Calculated properties

At the rSCAN level, tetragonal zircon BiVO4 (I41/amd) shows a calculated direct band gap of 2.857 eV.
According to DFT-HSE06, LiCdSb (F-43m) has a calculated direct band gap of 1.031 eV.
According to DD-RSH-CAM, PbCd$_{2}$ZnSe$_{4}$ (Pm) has a calculated direct band gap of 2.240 eV.
According to GW (G0W0 from HSE06), Mg2Pb4Se5Te (P3m1) has a calculated direct band gap of 2.165 eV.